According to GW (G0W0@HSE06), antifluorite Rb2O (Fm-3m) (at 1 GPa) has a calculated minimum vertical band gap of 4.161 eV.

According to HSE, MoIr3Si5 (P3m1, #156) has a calculated band gap of 0.00 eV.

At the r2SCAN+D3(BJ) level, OF2 (oxygen difluoride) (P42/mnm, #136) shows an average distance from each atom to its closest neighbor of 1.740 angstrom, a lattice constant c of 2.477 angstrom and a shortest O nearest-neighbor distance of 1.740 angstrom.

According to r²SCAN, Sr4Ni3PdIn4 (Pm) (+2% biaxial strain in the (010) plane) has a mean atomic volume of 24.1 A^3/atom.

At the DD-r2SCANH level, CsHg2AlTe4 (I222, #23) shows a calculated band gap of 2.40 eV.

At the EV93 level, Mg2ZnCdSeTe3 (Pm) shows a directional harmonic mean hole mass ⟨1/m_h*⟩⁻¹ of 0.481 m₀.

According to r²SCAN, Fe2Co5 (R-3m) (on the lattice of Ru2Co5) has a DOS within ~0.2 eV of E_F of 0.807 states/eV per atom, a spin polarisation of the electronic states near the Fermi level of -67.70 % and a highest spin moment of any atom of 2.958 Bohr magnetons.

At the HSE level, HgBi2O4 (C2/m, #12) shows a mean atomic volume of 19.6 A^3/atom.